{"compound": "the gas-phase dissociation Sn(vinyl)3 → Sn(vinyl)2 + C2H3", "method": "r²SCAN-D4//ωB97X-D3(BJ)", "remark": "not checked against measurements", "bond dissociation energy at 0 K [eV]": 1.79}
{"compound": "the gas-phase dissociation IrCp(CO) → IrCp + CO", "method": "PBE0-D3(BJ)//ωB97X-D3(BJ)", "remark": "not checked against measurements; a ground state's spin is unsure", "bond dissociation energy at 0 K [eV]": 3.12}
{"compound": "gas-phase dissociation Si(NMe2)3(NEtMe) → Si(NMe2)2(NEtMe) + NMe2", "method": "ωB97M-V//ωB97X-D3(BJ)", "remark": "not checked against measurements", "bond dissociation energy at 0 K [eV]": 4.34}
{"compound": "the gas-phase dissociation AlCl(NH3) → AlCl + NH3", "method": "B2GP-PLYP-D3(BJ)//ωB97X-D3(BJ)", "remark": "not checked against measurements", "bond dissociation energy at 0 K [eV]": 0.43}